Computed values

At the r²SCAN level, GaRu<sub>2</sub>Sc<sub>2</sub> (space group P4/mbm) shows a free-carrier plasma frequency of 3.15 eV, an rms Fermi velocity ⟨v_F²⟩^(1/2) of 4.23 ×10⁵ m/s, a resistivity–mean free path product (ρλ) of 22.2 ×10⁻¹⁶ Ω m², a smallest intraband plasma frequency of 2.27 eV, a maximum plasma frequency of 4.41 eV and a product of resistivity and electron mean free path along the most favourable axis of 11.7 ×10⁻¹⁶ Ω m².

At the r²SCAN level, AlAg<sub>5</sub>Mg<sub>4</sub> (space group P4/mmm) shows a free-carrier plasma frequency of 7.39 eV, an rms Fermi velocity ⟨v_F²⟩^(1/2) of 12.2 ×10⁵ m/s, a resistivity–mean free path product (ρλ) of 11.4 ×10⁻¹⁶ Ω m², a smallest intraband plasma frequency of 7.12 eV, a maximum plasma frequency of 7.53 eV and a product of resistivity and electron mean free path along the most favourable axis of 10.6 ×10⁻¹⁶ Ω m².

At the r²SCAN level, Ru<sub>3</sub>Mo (space group P-6m2) shows a free-carrier plasma frequency of 7.03 eV, an rms Fermi velocity ⟨v_F²⟩^(1/2) of 5.22 ×10⁵ m/s, a resistivity–mean free path product (ρλ) of 5.64 ×10⁻¹⁶ Ω m², a smallest intraband plasma frequency of 6.34 eV, a maximum plasma frequency of 7.35 eV and a product of resistivity and electron mean free path along the most favourable axis of 5.18 ×10⁻¹⁶ Ω m².

At the r²SCAN level, Co<sub>3</sub>Fe<sub>2</sub>Ti (space group Cmmm) shows a free-carrier plasma frequency of 3.37 eV, an rms Fermi velocity ⟨v_F²⟩^(1/2) of 4.04 ×10⁵ m/s, a resistivity–mean free path product (ρλ) of 19.2 ×10⁻¹⁶ Ω m², a smallest intraband plasma frequency of 3.13 eV, a maximum plasma frequency of 3.73 eV and a product of resistivity and electron mean free path along the most favourable axis of 16.8 ×10⁻¹⁶ Ω m².